{"compound": "AgCuCdSnS4", "space_group": "I-4", "system": "temperature: 300", "method": "r2SCAN meta-GGA", "LTC in the direction of easiest heat flow at room temperature from the phonon Boltzmann equation at the r2SCAN level [W m⁻¹ K⁻¹]": 2.17, "Tr(κL)/3 of the isotopically pure material at room temperature (BTE, r2SCAN functional) [W m⁻¹ K⁻¹]": 2.09, "relative weight of four-phonon processes in the scattering of heat-conducting phonons at room temperature (r2SCAN Boltzmann transport) [%]": 29.1, "thermal-conductivity-weighted median phonon mean free path at room temperature from r2SCAN BTE calculations [nm]": 57.3, "a-axis lattice thermal conductivity at room temperature (r2SCAN, phonon BTE) [W m⁻¹ K⁻¹]": 2.17, "κph(300 K) parallel to b from the Peierls–Boltzmann equation at the r²SCAN level [W m⁻¹ K⁻¹]": 2.17}
{"compound": "orthorhombic K₃Tl₃Bi₂", "space_group": "Cmcm, no. 63", "method": "r2SCAN meta-GGA", "bulk elastic modulus [GPa]": 15}